- CsHBr2 (space group I4/mcm): PBE0 E_f -1.2 eV per atom
- Bi2SeS2 (space group R-3m): r²SCAN+rVV10 (remark: without LO-TO splitting) highest Γ-point phonon frequency 260 cm⁻¹
- InSeCl (space group Pmn21): r²SCAN+rVV10 V/N 29 A^3/atom
- orthorhombic GaSeCl (space group Pnnm): HSE06 computed band gap Eg 3.5 eV
- triclinic NbS2ICl (space group P-1): vdW-DF-cx V/N 25 A^3/atom
- tetragonal BaBiPoTe2 (space group P4/nmm): r²SCAN+rVV10 V/N 37 A^3/atom
- orthorhombic SiH2 (space group Pnma), start: r²SCAN: GW (G₀W₀@r²SCAN) computed band gap Eg 4.8 eV
- rhombohedral LiBiNb2S4 (space group R-3m): r²SCAN+rVV10 E_f -1.2 eV per atom